First-principles data

A neutral vacant Li site (site 5 of 5) in Li8TeSe3O16 (P2, monoclinic) (28-atom host supercell) was studied in RS-DDH, where its total spin moment per cell equals 1 μB.